r2SCAN+rVV10 run on VW2CN2(010) surface (Amm2, orthorhombic), 7.1 Å film finished: density of states within about 0.2 eV of the Fermi energy = 0.504 states/eV per atom
PET-MAD-S 1.6+D3(BJ) (machine-learned potential) run on Sb2SSeTe (R3m, rhombohedral) finished: GH = 19.70 GPa, Hill-averaged Young's modulus = 50.21 GPa, elastic stiffness coefficient c11 = 76.95 GPa, elastic stiffness coefficient c12 = 26.77 GPa, elastic stiffness coefficient c13 = 24.26 GPa, elastic stiffness coefficient c33 = 43.18 GPa
PBEsol run on WP (P63mc, hexagonal) finished: unit-cell parameter a = 3.000 Å, lattice parameter c = 8.144 Å, ρ_calc = 11.24 g/cm³, mean nearest-neighbour distance = 2.389 Å, separation of the closest pair of atoms = 2.389 Å [expt.: WP (MnP type, Pnma): density = 12.06 g/cm³ (direct density measurement)]
PBEsol run on Si2GeC (P1, triclinic), neutral point defect C_Si (site 4 of 6), 36-atom cell (remark: doubtful: the result may have an error that comes from the set-up or the analysis) finished: average displacement of first-nearest-neighbor atoms away from the defect site = -0.348 Å
HSE06 run on InAl5N6 (P3m1, trigonal), point defect Si_N (site 6 of 6), 1 in 24 finished: theoretical widest band gap in the vicinity of the Fermi level = 0.490 eV, theoretical E_LUMO − E_HOMO = 0.000 eV
LDA run on ordered Sc0.5Al0.5N (P4/mmm, tetragonal), neutral point defect V_N (next to 4 Al and 2 Sc), 64-atom cell, from the pure elements (remark: doubtful: it includes the strain energy of another functional's geometry) finished: E_form = 3.98 eV
HSE06@PBE run on SnGeSeTe (Pm), sheet, 1 layer (remark: doubtful) finished: ionization energy = 4.87 eV
HSE06@PBE run on GaAlNP (Cm), (010) surface, 5.2 Å film finished: theoretical energy gap = 2.02 eV
PBEsol run on Te, thin film exposing the (0001) face, about 12 Å thick finished: theoretical energy gap = 0.18 eV
PBE run on CaB6(110) surface (Pm-3m, cubic), 11.7 Å film finished: work function = 5.07 eV [expt.: CaB6 (Pm-3m): work function = 2.86 eV (thermionic emission)]
LDA run on NbSnPtSe5S, free-standing 2D crystal (remark: doubtful: it includes the strain energy of another functional's geometry) finished: ΔE_mix vs. isostructural 2D NbSnPtS6 and 2D NbSnPtSe6 = -0.637 meV/atom
PBE run on zinc-blende GaP (F-43m, cubic), point defect Se_P, 1 in 16 finished: unit-cell parameter a = 5.537 Å, ⟨d⟩ from the doped site to its 4 NNs = 2.563 Å, atomic volume change ΔΩ/Ω0 = 1.975 %